DFT results

GaRuU (space group No. 189) | DFT (r2SCAN) | elongation of the Wulff shape 1.03 | flatness of the equilibrium crystal habit 1 | fraction of the Wulff shape covered by the predominant {hkl} family 40 % | mean specific surface energy of the Wulff polyhedron 1.39 J m⁻² | formation energy of a 5-nanometer particle -0.258 eV atom⁻¹ | sphericity of the equilibrium crystal shape 0.96
cubic antiperovskite ZnNi₃N | DFT (r2SCAN) | elongation of the Wulff shape 1 | flatness of the equilibrium crystal habit 1 | fraction of the Wulff shape covered by the predominant {hkl} family 37 % | mean specific surface energy of the Wulff polyhedron 1.762 J m⁻² | formation energy of a 5-nanometer particle -0.028 eV atom⁻¹ | sphericity of the equilibrium crystal shape 0.95
Mn6Ga2C (space group P4/mmm) | DFT (r2SCAN) | elongation of the Wulff shape 1.02 | flatness of the equilibrium crystal habit 1 | fraction of the Wulff shape covered by the predominant {hkl} family 44 % | mean specific surface energy of the Wulff polyhedron 1.58 J m⁻² | formation energy of a 5-nanometer particle 0.005 eV atom⁻¹ | sphericity of the equilibrium crystal shape 0.93
HfGeSe (space group P4/nmm) | DFT (r2SCAN) | elongation of the Wulff shape 1 | flatness of the equilibrium crystal habit 3.718 | fraction of the Wulff shape covered by the predominant {hkl} family 64 % | mean specific surface energy of the Wulff polyhedron 0.57 J m⁻² | formation energy of a 5-nanometer particle -0.930 eV atom⁻¹ | sphericity of the equilibrium crystal shape 0.70
AlZn₂CuSe₄ (space group No. 121) | r2SCAN+rVV10 | elongation of the Wulff shape 1.05 | flatness of the equilibrium crystal habit 1 | fraction of the Wulff shape covered by the predominant {hkl} family 48 % | mean specific surface energy of the Wulff polyhedron 0.63 J m⁻² | formation energy of a 5-nanometer particle -0.673 eV atom⁻¹ | sphericity of the equilibrium crystal shape 0.933
InSc₃O₆ (space group No. 148) | r2SCAN+rVV10 | elongation of the Wulff shape 1.03 | flatness of the equilibrium crystal habit 1 | fraction of the Wulff shape covered by the predominant {hkl} family 30 % | mean specific surface energy of the Wulff polyhedron 1.58 J m⁻² | formation energy of a 5-nanometer particle -3.199 eV atom⁻¹ | sphericity of the equilibrium crystal shape 0.931
In₂RhCa (space group No. 62) | DFT (r2SCAN) | elongation of the Wulff shape 1.04 | flatness of the equilibrium crystal habit 1.14 | fraction of the Wulff shape covered by the predominant {hkl} family 23 % | mean specific surface energy of the Wulff polyhedron 0.99 J m⁻² | formation energy of a 5-nanometer particle -0.462 eV atom⁻¹ | sphericity of the equilibrium crystal shape 0.97
Ti₈C₃N (space group No. 186) | DFT (r2SCAN) | elongation of the Wulff shape 1.04 | flatness of the equilibrium crystal habit 1 | mean specific surface energy of the Wulff polyhedron 2.375 J m⁻² | formation energy of a 5-nanometer particle -0.651 eV atom⁻¹ | sphericity of the equilibrium crystal shape 0.95
Al₆YPr (space group No. 187) | DFT (r2SCAN) | elongation of the Wulff shape 1.21 | flatness of the equilibrium crystal habit 1 | fraction of the Wulff shape covered by the predominant {hkl} family 45 % | mean specific surface energy of the Wulff polyhedron 1.22 J m⁻² | formation energy of a 5-nanometer particle -0.269 eV atom⁻¹ | sphericity of the equilibrium crystal shape 0.95
Ca₂Ge₃O₈ (space group No. 12) | DFT (r2SCAN) | elongation of the Wulff shape 1.314 | flatness of the equilibrium crystal habit 1.02 | fraction of the Wulff shape covered by the predominant {hkl} family 37 % | mean specific surface energy of the Wulff polyhedron 0.95 J m⁻² | formation energy of a 5-nanometer particle -2.274 eV atom⁻¹ | sphericity of the equilibrium crystal shape 0.92
CoLaSi₃ (space group No. 107) | r2SCAN+rVV10 | elongation of the Wulff shape 1.18 | flatness of the equilibrium crystal habit 1 | fraction of the Wulff shape covered by the predominant {hkl} family 40 % | mean specific surface energy of the Wulff polyhedron 1.566 J m⁻² | formation energy of a 5-nanometer particle -0.439 eV atom⁻¹ | sphericity of the equilibrium crystal shape 0.95
YLaO₂ (space group No. 166) | DFT (r2SCAN) (remark: with most of the surface rearranged) | elongation of the Wulff shape 1.25 | flatness of the equilibrium crystal habit 1 | fraction of the Wulff shape covered by the predominant {hkl} family 42 % | mean specific surface energy of the Wulff polyhedron 0.798 J m⁻² | formation energy of a 5-nanometer particle -2.933 eV atom⁻¹ | sphericity of the equilibrium crystal shape 0.94
Nb3Si (space group I-4) | DFT (r2SCAN) | elongation of the Wulff shape 1.02 | flatness of the equilibrium crystal habit 1 | fraction of the Wulff shape covered by the predominant {hkl} family 15 % | mean specific surface energy of the Wulff polyhedron 2.423 J m⁻² | formation energy of a 5-nanometer particle -0.130 eV atom⁻¹ | sphericity of the equilibrium crystal shape 0.98
Co₂Rb₆O₇ (space group No. 14) | r2SCAN+U (remark: with most of the surface rearranged) | elongation of the Wulff shape 1.032 | flatness of the equilibrium crystal habit 1.35 | fraction of the Wulff shape covered by the predominant {hkl} family 30 % | mean specific surface energy of the Wulff polyhedron 0.38 J m⁻² | formation energy of a 5-nanometer particle -1.359 eV atom⁻¹ | sphericity of the equilibrium crystal shape 0.91
Y₃LaO₆ (space group No. 206) | r2SCAN+rVV10 | elongation of the Wulff shape 1 | flatness of the equilibrium crystal habit 1 | mean specific surface energy of the Wulff polyhedron 1.09 J m⁻² | formation energy of a 5-nanometer particle -3.695 eV atom⁻¹ | sphericity of the equilibrium crystal shape 0.85
Ti₃InN₂ (space group No. 194) | DFT (r2SCAN) | elongation of the Wulff shape 1.19 | flatness of the equilibrium crystal habit 1 | fraction of the Wulff shape covered by the predominant {hkl} family 40 % | mean specific surface energy of the Wulff polyhedron 1.70 J m⁻² | formation energy of a 5-nanometer particle -1.272 eV atom⁻¹ | sphericity of the equilibrium crystal shape 0.93